Q: What does PBEsol+D3 give for Al$_{6}$Te$_{2}$Se$_{3}$S [P3m1]?
A: The m$_{h}$* (harmonic average over directions) is 0.323 m0.

Q: What does r2SCAN give for yttrium gallium hydride (YGaH$_{6}$) [Fm$\bar{3}$m]?
A: The m$_{h}$* (harmonic average over directions) is 0.518 m0, the G$_{VRH}$ is 20.95 GPa, the Young's modulus (Voigt–Reuss–Hill average) is 54.67 GPa, the elastic stiffness constant C$_{11}$ is 110.7 GPa and the elastic stiffness constant C$_{12}$ is 14.75 GPa.

Q: What does M11-L give for ScAl$_{3}$P$_{4}$S$_{12}$Se$_{4}$ [P1]?
A: The m$_{h}$* (harmonic average over directions) is 1.753 m0.

Q: What does r2SCAN+D3(BJ) give for C$_{5}$H$_{10}$N$_{2}$Te$_{2}$ [C2/c]?
A: The m$_{h}$* (harmonic average over directions) is 1.117 m0.

Task: estimate the EV93 result for beryllium magnesium telluride (BeMg$_{3}$Te$_{4}$) [P$\bar{4}$m2].
Answer: m$_{h}$* (harmonic average over directions) 0.487 m0

Q: What does PBEsol give for aluminum scandium indium nitride (AlSc$_{6}$InN$_{8}$) [C2/m]?
A: The m$_{h}$* (harmonic average over directions) is 0.355 m0.

Q: What does LDA give for C$_{4}$F$_{6}$ [R$\bar{3}$m] (at 6 GPa) (remark: doubtful)?
A: The m$_{h}$* (harmonic average over directions) is 4.375 m0.

Task: estimate the optPBE-vdW result for Mg$_{2}$Zn$_{3}$STe$_{4}$ [R3m].
Answer: m$_{h}$* (harmonic average over directions) 0.277 m0

Q: What does r2SCAN give for copper zinc aluminum telluride (CuZn$_{2}$AlTe$_{4}$) [Ama2]?
A: The m$_{h}$* (harmonic average over directions) is 0.270 m0 and the energy per atom referenced to the I$\bar{4}$2m atomic arrangement is 13.91 meV per atom.

Q: What does MVS give for Ag$_{2}$ReCl$_{6}$ (silver hexachlororhenate) [Fm$\bar{3}$m]?
A: The m$_{h}$* (harmonic average over directions) is 1.412 m0, the largest single-site spin moment (m$_{max}$) is 2.368 μB and the median photon energy of the optical transitions is 7.968 eV.

Task: estimate the vdW-DF-C09 result for Na2Mg2AsP [P-4m2].
Answer: m$_{h}$* (harmonic average over directions) 0.302 m0

Q: What does HSE06 give for Ge$_{2}$H$_{12}$B$_{2}$N$_{2}$ [P2$_{1}$/c] (remark: doubtful)?
A: The m$_{h}$* (harmonic average over directions) is 1.998 m0.